First-principles data

We ran HSE06 hybrid DFT on an N vacancy near the interface of Al2O3 on Al0.25Ga0.75N(0001) (6.1 Å into the Al0.25Ga0.75N from interface 2, the N face, (000-1), of Al0.25Ga0.75N against Al2O3, at a site bonded to 1 Al + 3 Ga) (remark: one site in one model; a metastable level; this method missed its lab check) and found that its transition level above valence band of Al0.25Ga0.75N (+3/+2) is 0.79 eV, its transition level below conduction band of Al0.25Ga0.75N (+3/+2) is 2.93 eV, its transition level above valence band of amorphous Al2O3 (+3/+2) is 1.84 eV, its transition level below conduction band of amorphous Al2O3 (+3/+2) is 3.60 eV, its transition level above valence band of Al0.25Ga0.75N (+2/+1) is 0.59 eV and its transition level below conduction band of Al0.25Ga0.75N (+2/+1) is 3.12 eV.
We ran r²SCAN+rVV10 on one N2 molecule in Nb2O5 (amorphous) (at rest in the deepest energy well of a single cell, centered 2.77 Å from the closest atom of the undisturbed matrix, with a closest contact of 2.60 Å between N and Nb) (remark: a learned potential made the glass) and found that its harmonic wavenumber of the guest with the glass held still (highest mode) is 2510 cm-1, its harmonic wavenumber of the guest with the glass held still (2nd highest mode) is 230 cm-1, its harmonic wavenumber of the guest with the glass held still (3rd highest mode) is 190 cm-1, its harmonic wavenumber of the guest with the glass held still (4th highest mode) is 140 cm-1, its harmonic wavenumber of the guest with the glass held still (5th highest mode) is 100 cm-1 and its harmonic wavenumber of the guest with the glass held still (6th highest mode) is 80 cm-1.
We ran HSE06 hybrid DFT on Ca_Sn in rutile SnO2 (global-minimum configuration found for each charge state) (remark: not checked against measurements) and found that its transition level above valence band (0/-1) is 0.89 eV, its pressure coefficient of the transition level's height above the valence band (0/-1) is -2 meV/GPa and its pressure coefficient of the transition level's depth below the conduction band (0/-1) is 57 meV/GPa.
We ran HSE06 on r²SCAN geometries on an extra Ti atom in porous organosilicate glass (SiCOH) with two methyl groups to three Si (charge +2, Fermi level at mid-gap, mean over cells' lowest sites) (remark: not checked against measurements; the glass is a bond-switching model) and found that its solution energy (against a free Ti atom) is -2.95 eV.
We ran HSE06 (relaxed in HSE06) + transition-state theory with r²SCAN prefactors on H_i in a-In-Ga-Zn-O (In:Ga:Zn = 5:1:3) (structure 4, 168 atoms per cell) (remark: a learned potential made the glass; the activation energy is too high, to judge by measurements) and found that its log10 of the defect's diffusivity in cm²/s (charge +1, at 100 °C) is -16.9, its log10 of the defect's diffusivity in cm²/s (charge +1, at 200 °C) is -14.0, its log10 of the defect's diffusivity in cm²/s (charge +1, at 300 °C) is -12.1 and its log10 of the defect's diffusivity in cm²/s (charge +1, at 400 °C) is -10.8.
When ruthenium atoms randomly occupying aluminum lattice sites in Al (No. 225) (12.0 defects per 100 lattice sites) is calculated with DFT (PBEsol), the density is 3.91 g/cm³ and the volume change from the perfect crystal with as many sites (uncertain by 0.5 points or more) is -6.0 %.
When B3-type ZnO:Y with cation-site occupancies of 12.5% Y and 6.25% compensating vacancies (σ = 0, single SQS configuration, Zn39Y6O48) is calculated with r²SCAN+rVV10 (remark: not checked against measurements), the lattice constant a is 4.554 Å.
We ran DFT (PBEsol) on amorphous Ni48Al12O40 (a-Ni48Al12O40) (melt-quench structure, spins initialised parallel) (remark: its elements have begun to separate, so it may depend on the cell's size; a learned potential made the glass) and found that its typical distance from Al to the nearest Al is 2.99 Å, its typical distance from Al to the nearest O is 1.76 Å, its typical distance from Al to the nearest Ni is 2.80 Å, its typical distance from O to the nearest O is 2.61 Å, its typical distance from O to the nearest Ni is 1.87 Å and its typical distance from Ni to the nearest Ni is 2.36 Å.